{"formula": "bixbyite In2O3", "case": "zinc-vacancy pair (Zn_{In}–v_{In}), q = -1, S = 1/2, 6-fold and 6-fold coordinated In sites with mean O–In distances of 2.18 and 2.19 Å, approximate C1 symmetry", "xc": "r2SCAN on HSE06 geometries", "total spin population on the In atoms [electrons]": -0.01, "total spin population on the O atoms [electrons]": 1.00, "total spin population on the Zn atoms [electrons]": 0.00}
{"formula": "diamond cubic Si", "case": "indium-oxygen pair (In_{Si}–O_{i}), net charge 0, electron spin 1/2, roughly Cs local symmetry", "xc": "r2SCAN on HSE06 geometries", "total spin population on the In atoms [electrons]": 0.13, "total spin population on the O atoms [electrons]": 0.05, "total spin population on the Si atoms [electrons]": 0.82}